- c-Zr3N4 (space group I-43d): DFT-r2SCAN net moment 0.00 μB per atom
- lithium beryllium phosphate (space group #82): DFT-r2SCAN net moment 0.00 μB per atom
- AgSb (space group #194): DFT-r2SCAN net moment 0.00 μB per atom
- Ni5Nb2O10 (space group #65): r2SCAN+U net moment 0.00 μB per atom
- AgInSn2S6 (space group #12): DFT-HSE06 net moment 0.00 μB per atom
- TaIrSi (space group #216): DFT-PBE net moment 0.00 μB per atom
- TlCu3S2 (space group #164): HSEsol net moment 0.00 μB per atom
- Sr4MgRe2O12 (space group R-3m): DFT-r2SCAN net moment 0.00 μB per atom
- BaMnFe3O7 (space group #143): r2SCAN+U net moment 0.08 μB per atom
- SrGaSnH (space group #156): DFT-PBE net moment 0.00 μB per atom
- BaRuF6 (space group #148): r2SCAN+rVV10 net moment 0.25 μB per atom
- Rb2AgFeF6 (space group #225): DFT-PBE net moment 0.00 μB per atom
- KNa2PS4 (space group I-42m): r2SCAN+rVV10 net moment 0.00 μB per atom
- silver gallium diselenide (space group #33): DFT-PBE net moment 0.00 μB per atom
- CsFeS2 (space group I-42d): DFT-r2SCAN net moment 0.00 μB per atom
- K4Cu3O6 (space group #8): DFT-r2SCAN net moment 0.08 μB per atom
- Os3Te8 (space group #148): DFT-r2SCAN net moment 0.00 μB per atom
- Mg(BF4)Br (space group #15): DFT-r2SCAN net moment 0.00 μB per atom
- Ca3GaAs3 (space group Pnma): r2SCAN+rVV10 net moment 0.00 μB per atom
- potassium triborate (space group #113): r2SCAN+rVV10 net moment 0.00 μB per atom
- Pd3BrCl5 (space group #2): r2SCAN+rVV10 net moment 0.00 μB per atom
- cesium hexafluoroniobate (space group #148): PBE0 net moment 0.00 μB per atom
- TiIrZnAl (space group F-43m): DFT-r2SCAN net moment 0.00 μB per atom
- MnFeF5 (space group P321): r2SCAN+U net moment 0.00 μB per atom